{"compound": "SrLa2Co2ThO8", "space_group": "P4/mmm", "method": "HSE", "computed bandgap energy [eV]": 2.85}
{"compound": "Ni₆SnTe₂", "space_group": "No. 107", "method": "GGA-PBEsol", "total magnetic moment per atom [Bohr magnetons per atom]": 0.00}
{"compound": "Ba₄Zr₃TeO₁₂", "space_group": "No. 229", "method": "r²SCAN", "E_form [eV atom⁻¹]": -3.14}
{"compound": "Ti₂TaAu₂N₂", "space_group": "No. 194", "method": "r²SCAN", "volumetric mass density [g/cm3]": 12.55, "energy above the convex hull of competing phases [meV atom⁻¹]": 144, "atomization energy per atom [eV atom⁻¹]": 5.84, "DOS at the Fermi level [per eV per atom]": 0.81}